Simulation summary

[DFT-HSE06] ordered Hf0.5Zr0.5O2 (Pc), carbon incorporated on the oxygen sublattice (CO), on the O sublattice with 1 Hf and 2 Zr neighbours, average bond length 2.11 Å, total magnetization 0 μB for q = 0 and 1 μB for q = -1, in a metastable structure at q = -1 (remark: one charge is never the lowest (negative U); a lower electronic state was found; the host also self-traps holes; such energies were too low in their lab check): photon energy of vertical emission on hole capture at charge -1, if radiative = 1.68 eV
[DFT-HSE06] m-HfO2, interstitial tungsten (W(i)), total magnetic moment 1 μB for q = -3 and 0 μB for q = -4 (remark: one charge is never the lowest (negative U); the host also self-traps holes; such energies were too low in their lab check): photon energy of vertical emission on hole capture at charge -4, if radiative = 4.52 eV